Ag<sub>7</sub>Al [#225] / GFN1-xTB (tight binding) / G<sub>VRH</sub>: 20.01 GPa / VRH Young's modulus: 56.44 GPa / elastic tensor component C<sub>11</sub>: 120.4 GPa / elastic tensor component C<sub>12</sub>: 96.86 GPa / elastic tensor component C<sub>44</sub>: 28.58 GPa / Hill-averaged Poisson ratio: 0.410
TaV<sub>3</sub>Si<sub>2</sub>C<sub>2</sub> [#156] / MACE-MPA-0 (machine-learned potential) / G<sub>VRH</sub>: 107.7 GPa / VRH Young's modulus: 274.6 GPa / elastic tensor component C<sub>11</sub>: 336.6 GPa / elastic tensor component C<sub>12</sub>: 126.0 GPa / elastic tensor component C<sub>13</sub>: 157.5 GPa / elastic tensor component C<sub>33</sub>: 279.2 GPa